CoSi (cobalt monosilicide) (P213, No. 198), random distribution of interstitial carbon, 12.0 defects per 100 lattice sites, initialized ferromagnetically, no phonons, orientationally averaged by PBEsol + Kubo-Greenwood (remark: not checked against measurements; unreliable and perhaps mostly an artifact, as the method gives even the perfect crystal a sizable resistivity; the host has few or slow carriers, so it may be off severalfold; the interstitials may not be on their most stable site; another site could change it twofold or more; the lattice partly rebuilt itself on relaxing; a cell changed shape, which a film might not allow; not fully relaxed) => residual electrical resistivity of the up-spin subband alone (initial moments taken as spin up) 630 μΩ cm, residual electrical resistivity of the down-spin subband alone (initial moments taken as spin up) 630 μΩ cm